Calculated properties

## alpha-aluminium oxide, Ga_{Al}–Ge_{Al}, charge 0, spin 1/2, about C3 symmetry, nucleus: O with 3 Al at 1.83 to 1.96 Å and 1 Ge at 1.97 Å, 1.97 Å from the atom with the most spin, mean of 3 alike
r2SCAN on HSE06 geometries results
remark: this charge is never the stable one; in a test radical the isotropic part was over 25% off the all-electron value
isotropic ¹⁷O hyperfine coupling a: -138 MHz
axial ¹⁷O hyperfine coupling b (A∥ = a + 2b): -20.1 MHz

## monoclinic hafnium dioxide in No. 14, In_{Hf}–H_{i}, charge +1, spin 1/2, about C1 symmetry, nucleus: O with 3 Hf at 2.09 to 2.14 Å and 1 O at 2.32 Å, 2.32 Å from the atom with the most spin
HSE06 results
isotropic ¹⁷O hyperfine coupling a: -47.5 MHz
axial ¹⁷O hyperfine coupling b (A∥ = a + 2b): -50.4 MHz
quadrupole coupling eQVzz/h of ¹⁷O: -4.70 MHz
field-gradient asymmetry η: 0.30
net spin on the atom (in its Voronoi cell): 0.307 electrons
net s spin on the atom (in its PAW sphere): 0.008 electrons

## clean RuO2(110), recoil ejection of O from the surface, momentum imparted along the outward normal to the topmost atom, O, held to the surface by 2 O-Ru bonds, 1.18 nm² surface cell at 0 K
r²SCAN results
mean length of its O-Ru bonds to the surface (before the kick): 1.92 Å
Bader charge of the kicked O (before the kick): -0.76 e
mean Bader charge of the Ru bonded to it (before the kick): 1.81 e

## bare rutile GeO2(110), etch step *Ge + *OH + HCl(g) → *Ge-Cl + H2O(g) (HCl turning OH into H2O; once the site has reacted with 1 HCl), 1.07 nm² cell
r2SCAN+rVV10 results
remark: sensitive to the slab's thickness
highest occupied level of the slab (before the step, relative to vacuum): -8.17 eV
lowest unoccupied level of the slab (before the step, relative to vacuum): -5.86 eV
change in the cell's outward dipole (at the transition state, from the surface before the step): 0.07 e Å

## T-phase (P4mm) BaTiO3 (001) layer between two grounded Pt (001) contacts, 17 cation planes thick, ending in TiO2, fcc Pt strained to fit the film, abrupt single-domain model, with Sn in place of all the outermost cations at its top interface, polarized toward the top interface, reached by spontaneous reversal from the opposite polarity
r2SCAN+rVV10 results
remark: not checked against measurements
out-of-plane zero-field polarization of the structure in the film's middle: 42.4 μC/cm²
electric displacement field in the film's middle: 44.1 μC/cm²
out-of-plane strain in the film's middle (relative to the bulk at the same in-plane lattice): 0.9 %
mean out-of-plane polar cation-anion offset in the bulk: 0.14 Å

## wurtzite GaN in P63mc, Ca on Ga's site next to In on Ga's site, charge 0, spin 1/2, about C1 symmetry, nucleus: In with 4 N at 2.07 to 2.12 Å, part of the defect, 4.89 Å from the atom with the most spin
r2SCAN on HSE06 geometries results
quadrupole coupling eQVzz/h of ¹¹⁵In: -89.3 MHz
net spin on the atom (in its Voronoi cell): 0.000 electrons

## α-cristobalite SiO2(101) at a hydroxyl coverage of 4.9 nm⁻² (one OH per silanol Si), reaction Ga-O-H* + SiH(NMe2)3 → Ga-O-SiH(NMe2)2* + HNMe2 (next cycle's ligand exchange; following O-H* + GaMe3 → O-GaMe2* + CH4 and then O-GaMe2* + H2O → O-GaMe(OH)* + CH4 and then O-GaMe(OH)* + H2O → O-Ga(OH)2* + CH4; the grafted Ga is bonded to one O and one OH of the surface), slab area 1.63 nm² per cell
r2SCAN+rVV10 results
remark: not checked against measurements; the starting surface has a lower form
reaction energy (from the separated reactants to the separated products): -1.29 eV
reaction energy (from the separated reactants to the separated products, at the best site found): -1.35 eV

## monoclinic ZrO2 in P21/c, Sc on Zr's site next to Ta on Zr's site, charge +1, spin 1/2, about C1 symmetry, nucleus: O with 3 Zr at 2.06 to 2.16 Å, 2.75 Å from the atom with the most spin
PBEsol on HSE06 geometries results
isotropic ¹⁷O hyperfine coupling a: -4.41 MHz
axial ¹⁷O hyperfine coupling b (A∥ = a + 2b): -9.44 MHz
quadrupole coupling eQVzz/h of ¹⁷O: 0.86 MHz
net spin on the atom (in its Voronoi cell): 0.060 electrons

## amorphous In-Ga oxide (In:Ga = 1:2), In atom (bonded to 5 O; 2.81 Å from the defect) at interstitial H (charge -1; as a hydroxyl; nearest metals Ga at 2.5 Å, Ga at 2.5 Å, Ga at 2.5 Å, Ga at 2.6 Å and In at 2.8 Å)
r²SCAN results
remark: not checked against measurements; a learned potential made the glass; metals trap two of the electrons, and in HSE06 such forms are almost never as stable as charge +1; includes a lasting rearrangement of the glass; without the cell's charged background, about 0.2 eV higher per unit of positive charge; with the core hole its sign may differ
initial-state In 1s binding-energy shift (relative to its element's mean in the defect-free film): 0.21 eV
initial-state In 1s binding-energy shift (relative to the same atom without the defect): 0.15 eV

## reaction 1/2 AlH3(N(CH3)3)(g) + 1/2 [Cu(Me-amd)]2(g) → Cu(s) + 1/2 AlH2(Me-amd)(g) + 1/2 HMe-amd(g) + 1/2 N(CH3)3(g), HMe-amd: N,N'-dimethylacetamidine, Me-amd: N,N'-dimethylacetamidinate
ωB97M(2) with measured sublimation enthalpies results
remark: the same calculation in ωB97M-V missed its lab check
reaction enthalpy at 298 K: -0.50 eV

## Mg_Ti substitutional defect in amorphous Ti42C17N41, site average
RPBE on r2SCAN geometries results
remark: not checked against measurements; a learned potential made the glass; only 2 sites gave a value; sites were chosen for an easy hop of the host's atom
binding energy to a neighbouring Ti vacancy (positive if they attract): 0.38 eV
activation energy of the vacancy hop relative to Ti's own (barrier difference less binding): -1.49 eV

## chd* → cyclo[CH2CHCHCHCHCH]* + H* on Ru(0001) with 4.9 C2H5 nm⁻² preadsorbed, 1.02 nm² cell, chd: 1,3-cyclohexadiene
harmonic transition-state theory on RPBE//rev-vdW-DF2 results
remark: the layer has a lower arrangement that the search missed; the layer rearranges into a higher form than its reference, and a lower one may exist; the search may have missed a lower arrangement of the layer; any barrier to entering the layer is left out; may be too fast, as any rise to the separated fragments isn't counted
log10 of the reaction probability per collision from the gas (300 °C, if the layer doesn't block it): -22.6